tetragonal LaAg$_{2}$Sn$_{2}$ in #129 by LAK → density of states within about 0.4 eV of the Fermi level 0.372 states/eV per atom
tetragonal ScRuGa$_{5}$ in #123, neutral O$_\text{i}$ defect, 28-atom cell by HISS → density of states within about 0.4 eV of the Fermi level 0.268 states/eV per atom
orthorhombic Zr$_{4}$TaNb$_{3}$N$_{8}$ in #38, S$_\text{N}$ defect (next to 3 Nb, 1 Ta and 2 Zr), 1 in 16 by SOGGA → density of states within about 0.4 eV of the Fermi level 0.402 states/eV per atom
tetragonal KLaFe$_{2}$O$_{6}$ in #123, Co$_\text{Fe}$ defect, 1 in 8 by r2SCAN meta-GGA → density of states within about 0.4 eV of the Fermi level 0.163 states/eV per atom, spin polarisation near the Fermi level 14.45 %, net spin moment of the cell 28.85 μB, largest spin moment on one atom 3.298 μB
orthorhombic Ti$_{3}$VN$_{2}$ in #74 by vdW-DF-cx → density of states within about 0.4 eV of the Fermi level 0.599 states/eV per atom
hexagonal Ni$_{2}$Ge in #194, Mg$_\text{Ge}$ defect, 1 in 12 by DFT (PBEsol) → density of states within about 0.4 eV of the Fermi level 0.572 states/eV per atom
tetragonal Mg$_{2}$FeO$_{4}$ in #141 by HSE06 hybrid DFT → density of states within about 0.4 eV of the Fermi level 0.254 states/eV per atom, spin polarisation near the Fermi level 100 %, largest spin moment on one atom 3.598 μB
LaAg3Al2 in P6/mmm, Zn substituting for Al, 1 in 12 by DFT (PBEsol) → density of states within about 0.4 eV of the Fermi level 0.573 states/eV per atom
tetragonal PdNiZn$_{5}$ in #123, neutral Zn$_\text{i}$ defect, 28-atom cell by DFT (PBEsol) → density of states within about 0.4 eV of the Fermi level 0.334 states/eV per atom
orthorhombic Ru$_{3}$CuAl$_{4}$ in #47, neutral V$_\text{Ru}$ defect (14-fold site), 32-atom cell by DFT (PBEsol) → density of states within about 0.4 eV of the Fermi level 0.369 states/eV per atom
In4Ga2N5As in P1, neutral Ga-on-In antisite (site 1 of 4), 24-atom cell by HSE06 hybrid DFT → density of states within about 0.4 eV of the Fermi level 0.058 states/eV per atom
ScCo2NiC in P4/mmm, neutral Sc-on-Ni antisite, 30-atom cell by SOGGA → density of states within about 0.4 eV of the Fermi level 0.579 states/eV per atom
tetragonal TiW$_{4}$Si$_{10}$ in #139, Al$_\text{Si}$ defect (site 5 of 5), 5% Al by HSE06 hybrid DFT → density of states within about 0.4 eV of the Fermi level 0.160 states/eV per atom
trigonal TaNb$_{7}$N$_{4}$ in #156, O$_\text{N}$ defect (site 2 of 4), 1 in 16 by HSE06 hybrid DFT → density of states within about 0.4 eV of the Fermi level 0.344 states/eV per atom
orthorhombic PdNiPtSi$_{2}$ in #26 by r2SCAN meta-GGA → density of states within about 0.4 eV of the Fermi level 0.172 states/eV per atom, shear modulus (Hill average) 41.04 GPa, Young's modulus (Hill average) 114.8 GPa, energy of mixing from PdNi2Si2 and PdPt2Si2 in the P4/mbm structure 21.16 meV/atom, Poisson's ratio (Hill average) 0.398, longitudinal speed of sound in a polycrystal 4.816 km/s
tetragonal BaRhAl$_{6}$ in #123 by WC → density of states within about 0.4 eV of the Fermi level 0.384 states/eV per atom